Relaxed structures from a DFT study of CH3C(CH)CH3 adsorbed on Al-terminated D023-ZrAl3(110)

They can include metastable forms and reference structures, such as a clean host or a free molecule. Learned potentials proposed many of the starting structures, and made any amorphous part.

A slab (Al66C4H7Zr18), relaxed in rev-vdW-DF2 with the first 48 atoms held:
95
Lattice="12.1265 0 0 -0.2084 12.1247 0 0 0 27.5" pbc="T T F"
Al 6.063 0 6
Al 0.993 1.01 6
Al 8.05 2.021 6
Al 2.979 3.031 6
Al 10.036 4.042 6
Al 4.966 5.052 6
Al -0.104 6.062 6
Al 6.952 7.073 6
Al 1.882 8.083 6
Al 8.938 9.094 6
Al 3.869 10.104 6
Al 10.925 11.114 6
Al 3.529 0.505 7.417
Zr 10.662 1.439 7.417
Zr 5.437 2.602 7.417
Al 0.444 3.537 7.417
Al 7.502 4.546 7.417
Zr 2.508 5.481 7.417
Zr 9.41 6.644 7.417
Al 4.416 7.579 7.417
Al 11.474 8.588 7.417
Zr 6.481 9.523 7.417
Zr 1.256 10.685 7.417
Al 8.389 11.62 7.417
Al 6.063 0 8.834
Al 0.993 1.01 8.834
Al 8.05 2.021 8.834
Al 2.979 3.031 8.834
Al 10.036 4.042 8.834
Al 4.966 5.052 8.834
Al -0.104 6.062 8.834
Al 6.952 7.073 8.834
Al 1.882 8.083 8.834
Al 8.938 9.094 8.834
Al 3.869 10.104 8.834
Al 10.925 11.114 8.834
Zr 3.451 0.581 10.25
Al 10.584 1.516 10.25
Al 5.515 2.525 10.25
Zr 0.522 3.46 10.25
Zr 7.423 4.623 10.25
Al 2.43 5.558 10.25
Al 9.488 6.567 10.25
Zr 4.495 7.502 10.25
Zr 11.396 8.665 10.25
Al 6.403 9.599 10.25
Al 1.334 10.608 10.25
Zr 8.467 11.543 10.25
Al 6.058 0 11.588
Al 8.05 2.02 11.585
Al 10.039 4.038 11.585
Al -0.104 6.056 11.584
Al 1.88 8.081 11.585
Al 3.864 10.104 11.591
Al 1.018 1.03 11.738
Al 2.97 3.02 11.699
Al 4.977 5.065 11.732
Al 6.938 7.06 11.722
Al 8.95 9.108 11.724
Al 10.915 11.107 11.725
Zr 5.445 2.589 13.046
Zr 1.26 10.672 13.044
Zr 10.662 1.445 13.057
Zr 2.495 5.48 13.057
Zr 9.419 6.63 13.051
Zr 6.464 9.534 13.058
Al 3.47 0.55 13.281
Al 0.511 3.465 13.325
Al 7.438 4.604 13.412
Al 4.476 7.513 13.424
Al 11.41 8.646 13.415
Al 8.449 11.56 13.417
Al 6.061 0.002 14.245
Al 8.051 2.019 14.229
Al 10.034 4.037 14.233
Al 12.019 6.061 14.231
Al 1.88 8.081 14.229
Al 3.855 10.107 14.249
Al 6.942 7.059 14.536
Al 8.944 9.1 14.537
Al 10.911 11.097 14.55
Al 3.019 3.071 14.566
Al 4.979 5.052 14.558
Al 0.965 0.963 14.654
C 2.196 1.703 16.109
H 3.067 1.05 16.288
H 0.169 3.446 16.308
C 2.064 2.704 17.051
C 0.874 3.608 17.134
H 1.167 4.67 17.155
H 3.959 2.244 18.003
C 3.087 2.898 18.135
H 0.343 3.407 18.083
H 3.428 3.946 18.167
H 2.634 2.69 19.12

A slab (Al66C4H7Zr18), relaxed in rev-vdW-DF2 with the first 48 atoms held:
95
Lattice="12.1265 0 0 -0.2084 12.1247 0 0 0 27.5" pbc="T T F"
Al 6.063 0 6
Al 0.993 1.01 6
Al 8.05 2.021 6
Al 2.979 3.031 6
Al 10.036 4.042 6
Al 4.966 5.052 6
Al -0.104 6.062 6
Al 6.952 7.073 6
Al 1.882 8.083 6
Al 8.938 9.094 6
Al 3.869 10.104 6
Al 10.925 11.114 6
Al 3.529 0.505 7.417
Zr 10.662 1.439 7.417
Zr 5.437 2.602 7.417
Al 0.444 3.537 7.417
Al 7.502 4.546 7.417
Zr 2.508 5.481 7.417
Zr 9.41 6.644 7.417
Al 4.416 7.579 7.417
Al 11.474 8.588 7.417
Zr 6.481 9.523 7.417
Zr 1.256 10.685 7.417
Al 8.389 11.62 7.417
Al 6.063 0 8.834
Al 0.993 1.01 8.834
Al 8.05 2.021 8.834
Al 2.979 3.031 8.834
Al 10.036 4.042 8.834
Al 4.966 5.052 8.834
Al -0.104 6.062 8.834
Al 6.952 7.073 8.834
Al 1.882 8.083 8.834
Al 8.938 9.094 8.834
Al 3.869 10.104 8.834
Al 10.925 11.114 8.834
Zr 3.451 0.581 10.25
Al 10.584 1.516 10.25
Al 5.515 2.525 10.25
Zr 0.522 3.46 10.25
Zr 7.423 4.623 10.25
Al 2.43 5.558 10.25
Al 9.488 6.567 10.25
Zr 4.495 7.502 10.25
Zr 11.396 8.665 10.25
Al 6.403 9.599 10.25
Al 1.334 10.608 10.25
Zr 8.467 11.543 10.25
Al 6.065 0.01 11.637
Al 8.046 1.997 11.594
Al 10.025 4.043 11.588
Al 12.02 6.062 11.585
Al 1.881 8.083 11.584
Al 3.867 10.109 11.585
Al 1.018 1.026 11.719
Al 2.985 3.015 11.728
Al 4.986 5.055 11.727
Al 6.939 7.056 11.721
Al 8.951 9.114 11.717
Al 10.91 11.104 11.716
Zr 10.669 1.453 13.039
Zr 2.503 5.491 13.046
Zr 9.424 6.661 13.046
Zr 6.472 9.525 13.045
Zr 1.25 10.676 13.044
Zr 5.481 2.578 13.132
Al 8.435 11.585 13.326
Al 3.46 0.54 13.361
Al 0.512 3.48 13.388
Al 7.457 4.644 13.408
Al 4.481 7.519 13.388
Al 11.402 8.666 13.431
Al 10.083 4.098 14.238
Al -0.092 6.08 14.236
Al 1.876 8.079 14.235
Al 3.826 10.063 14.239
Al 8.212 2.125 14.262
Al 5.782 11.973 14.318
Al 1.008 1.026 14.54
Al 2.939 3.029 14.535
Al 4.968 5.099 14.534
Al 6.946 7.084 14.548
Al 8.938 9.138 14.548
Al 10.892 11.122 14.549
C 6.447 1.514 15.338
H 5.714 2.388 15.316
C 7.317 1.693 16.431
H 7.923 11.8 16.382
H 6.879 3.811 16.688
C 8.07 0.548 17.048
C 7.295 2.959 17.247
H 9.09 0.842 17.343
H 8.3 3.228 17.605
H 7.545 0.232 17.971
H 6.667 2.802 18.145
